1. B1 C3 Cs1 Na1 [R-3m]: r²SCAN+rVV10 formation energy from the elements 0.03 eV/atom
2. AcIr2B2 [Fddd]: DFT (PBE) formation energy from the elements -0.68 eV/atom
3. K2PbCl6 [Fm-3m]: r²SCAN+rVV10 formation energy from the elements -1.58 eV/atom
4. Pd7 Rh6 Th4 [Im-3m]: DFT (r2SCAN) formation energy from the elements -0.76 eV/atom
5. Bi1 I2 La2 [P-3m1]: rev-vdW-DF2 formation energy from the elements -1.32 eV/atom
6. La2Sc2Sn2C [I4/mmm]: DFT (PBEsol) formation energy from the elements -0.83 eV/atom
7. Au1 Be1 [Pm-3m]: DFT (PBE) formation energy from the elements -0.12 eV/atom
8. K3ScBr6 [C2]: r²SCAN+rVV10 formation energy from the elements -1.95 eV/atom
9. Al2 Mg1 Te4 [R-3m]: rev-vdW-DF2 formation energy from the elements -0.54 eV/atom
10. O3 Rb2 Zr1 [Cmc2<sub>1</sub>]: DFT (r2SCAN) formation energy from the elements -2.67 eV/atom
11. Ag1 Ca3 Ni8 [Cm]: DFT (r2SCAN) formation energy from the elements -0.08 eV/atom
12. Ba2Rh3Ir [R-3m]: DFT (r2SCAN) formation energy from the elements -0.15 eV/atom